DFT results

Crystal; Case; Theory; Remark; Cd-Te distance (bond to the leaving group) [Å]
Cd(OH)(H2O)2–TeH molecule in water; before the bond indicated by the dash is attacked; B3LYP-D4/C-PCM; a structure keeps a stray imaginary mode; 2.720